DFT results

crystal, symmetry, system, method, result
Np3Se4, I-43d, +2.4% uniaxial strain along [001], MVS, density of states within about 0.4 eV of the Fermi level 0.563 states/eV per atom; spin polarisation near the Fermi level 56.06 %; largest spin moment on one atom 4.124 μB
Sr4Pd8Bi3Sb (strontium palladium bismuth antimonide), Fmm2, "biaxial ε∥ = -3%, (010) plane", r2SCAN+SOC, density of states within about 0.4 eV of the Fermi level 0.451 states/eV per atom
Sc-In-Al-Ga compound Sc8In2AlGa, Imm2, "(100) in-plane biaxial strain of +4.5%, no out-of-plane cell relaxation", PBEsol, "density of states within about 0.4 eV of the Fermi level 1.197 states/eV per atom; energy relative to the unstrained cell 40.15 meV/atom; mean in-plane stress, positive in tension 5.969 GPa"
V-Pd-Pt compound VPdPt, Fmm2, -, r²SCAN, density of states within about 0.4 eV of the Fermi level 0.726 states/eV per atom; energy relative to the Pmmm order -6.022 meV/atom
InAs4Al2N7, R3m, constrained to the InGa4Al2N7 lattice, LDA, density of states within about 0.4 eV of the Fermi level 0.278 states/eV per atom
Y-Zn compound Y2Zn17, R-3m, -, revTPSS, density of states within about 0.4 eV of the Fermi level 0.241 states/eV per atom
Al-Cr-Rh-Ga compound AlCrRh4Ga2, P4/mmm, P = 6 GPa, PBEsol, density of states within about 0.4 eV of the Fermi level 0.542 states/eV per atom; largest spin moment on one atom 2.666 μB
Fe-Au compound Fe3Au5, P2/m, constrained to the Fe3Ir5 lattice, HSE06, density of states within about 0.4 eV of the Fermi level 0.405 states/eV per atom; largest spin moment on one atom 3.213 μB